First-principles data

HF adsorbed on α-cristobalite SiO2(101) with 2.4 OSiMe3 and 2.4 OH per nm², coverage 0.61 per nm², intact
functional: r2SCAN+rVV10
remark: one of several forms of this termination
Bader charge on the adsorbate (net, positive for electron loss): -0.03 e
change in vacuum level on adsorption: 0.06 eV

reaction Co(iPr-amd)2(g) + Al(CH3CH(CH2)CH3)3(g) → CoAl(s) + 3 CH3C(CH2)CH3(g) + 10/3 CH3CCH(g) + 2 CH3CN(g) + 2 HCN(g) + 47/6 H2(g), iPr-amd: N,N'-diisopropylacetamidinate
functional: optB88-vdW//rev-vdW-DF2
remark: this method missed its lab check, putting depositions too far uphill
ZPE-uncorrected reaction energy (electronic energies only): 14.81 eV
reaction free energy ΔG(T = 200 °C, p_i = 1 bar for each gas): 0.78 eV
reaction free energy ΔG(T = 300 °C, p_i = 1 bar for each gas): -1.64 eV
reaction free energy ΔG(T = 400 °C, p_i = 1 bar for each gas): -4.06 eV

In₂O₃ (Ia-3) doped with hydrogen to 9.5×10²⁰ cm⁻³ (2.08% of the oxygen sites), periodic neutral impurities, r2SCAN lattice of the undoped host, spin-orbit coupling neglected
functional: LAK on r2SCAN geometries
remark: not checked against measurements
Fermi level position above the CBM: 0.995 eV

reaction Al(CH₃)₂F(a) → Al(CH₃)₂(a) + F(a) on Al-terminated γ-TiAl(110)
functional: harmonic transition-state theory on rev-vdW-DF2
remark: this method missed its lab check on barriers
log10 of the forward rate coefficient in s⁻¹ at 200 °C: 7.3
log10 of the forward rate coefficient in s⁻¹ at 300 °C: 8.3
log10 of the forward rate coefficient in s⁻¹ at 400 °C: 9.0
log10 of the reverse rate constant in s⁻¹ at 300 °C, per site at unit coverages: 12.0
log10 of the reactive sticking coefficient at 300 °C: 0.0

bare Cu(110) slab, (dimethylamino)trimethylsilane adsorbed, lateral cell area 1.08 nm², under 10 Pa of gas
functional: transition-state theory on optB88-vdW//r2SCAN+rVV10
remark: not checked against measurements
log10 θ_eq of the intact molecule at 250 °C, neglecting reactions: -4.4

diamond cubic Si (space group Fd3̄m, #227), carbon-tellurium pair (Cᵢ–Te(Si)), defect charge +2, C1 point symmetry
functional: HSE06 at r2SCAN's lattice
shortest C–Si bond length at the defect (64-site supercell, single k-point): 1.785 angstrom

wurtzite ZnO, zinc-nitrogen pair (Znᵢ–N(O)), charge +2, spin 1/2, about C1 symmetry, nucleus: Zn with 3 O at 1.85 to 2.20 Å, 1 N at 1.97 Å and 2 Zn at 2.48 to 2.67 Å, 1.97 Å from the atom with the most spin
functional: PBEsol on HSE06 geometries
remark: the isotropic part lacks core polarization
⁶⁷Zn isotropic hyperfine interaction A_iso: -14.4 MHz
⁶⁷Zn anisotropic hyperfine constant b (A∥ = a + 2b): -1.73 MHz

MoHCp adsorbed on Mo(110)
functional: rev-vdW-DF2
Bader charge on the adsorbate (net): -1.36 e
work function shift on adsorption at 1 adsorbate per 1.12 nm²: -0.79 eV
highest harmonic vibrational frequency of the adsorbate: 3054 1/cm